Computed values

[r2SCAN] hexagonal C6Mo5W (No. 187): formation energy = -0.2 eV/atom
[PET-OMat-S (machine-learned potential)] orthorhombic MgS3Te2Zn4 (No. 44), -1% [100] uniaxial strain: volume = 24 Å³/atom
[SevenNet-l3i5 (machine-learned potential)] trigonal Hf3P4Sc (No. 156): bulk modulus = 133 GPa
[PBEsol] Hf5Te (C2/m): formation energy = -0.2 eV/atom
[GFN1-xTB (tight binding)] monoclinic Al3As2Ga2InP4 (No. 5): volume = 22 Å³/atom
[r2SCAN] orthorhombic GaNb5 (No. 65): volume = 17 Å³/atom
[PET-OMat-S (machine-learned potential)] tetragonal K2LiNaTe2 (No. 115): shear modulus (Hill average) = 10.19 GPa, Young's modulus (Hill average) = 25.70 GPa, elastic constant C11 = 33.20 GPa, elastic constant C12 = 8.09 GPa, elastic constant C13 = 12.59 GPa, elastic constant C33 = 28.41 GPa
[r2SCAN] monoclinic CdCu2S2Se2Sn (No. 5), (001) in-plane biaxial strain of -0.75%: longest distance from S to its first shell of neighbours = 2.553 Å, strain normal to the (001) plane = 0.855 %